Simulation summary

With r2SCAN-D4//ωB97X-D3(BJ), we obtain for the gas-phase dissociative ionization e⁻ + SnH2Ph → SnHPh⁺ + H + 2 e⁻ (remark: not checked against measurements) a minimum energy thermochemically required for the reaction at 0 K of 9.71 eV.
Calculations on the gas-phase dissociative ionization e⁻ + HfF(NMe2) → Hf(NMe2)⁺ + F + 2 e⁻ with B2GP-PLYP-D3(BJ)//ωB97X-D3(BJ) (remark: not checked against measurements) yield a minimum energy thermochemically required for the reaction at 0 K of 12.67 eV.
Calculations on the gas-phase dissociative electron attachment e⁻ + Y(OH)3 → Y(OH)2⁻ + OH with CCSD(T)//ωB97X-D3(BJ) (remark: not checked against measurements) yield a minimum energy thermochemically required for the reaction at 0 K of 4.43 eV.
Calculations on the Ti(NH2)2⁻ + Cl dissociation channel of electron attachment to an isolated TiCl(NH2)2 molecule with r2SCAN-D4//ωB97X-D3(BJ) (remark: not checked against measurements) yield a minimum energy thermochemically required for the reaction at 0 K of 4.85 eV.
With r2SCAN-D4//ωB97X-D3(BJ), we obtain for the gas-phase ion-pair formation e⁻ + SiH(NHtBu)2 → SiH(NHtBu)⁻ + NHtBu⁺ (rearranged) + e⁻ (remark: not checked against measurements) a minimum energy thermochemically required for the reaction at 0 K of 7.37 eV.
With ωB97M-V//ωB97X-D3(BJ), we obtain for the gas-phase dissociative electron attachment e⁻ + GeMe2(iPr) → GeMe(iPr) + CH3⁻ (remark: not checked against measurements) a minimum energy thermochemically required for the reaction at 0 K of 2.01 eV.
Calculations on the SiFClI⁻ + Cl dissociation channel of electron attachment to an isolated SiFCl2I molecule with r2SCAN-D4//ωB97X-D3(BJ) (remark: not checked against measurements) yield a minimum energy thermochemically required for the reaction at 0 K of 1.77 eV.
With ωB97M-V//ωB97X-D3(BJ), we obtain for the gas-phase dissociative electron attachment e⁻ + Ni(MeCp)H → Ni(MeCp)⁻ + H (remark: not checked against measurements; a ground state's spin is unsure) a minimum energy thermochemically required for the reaction at 0 K of 2.21 eV.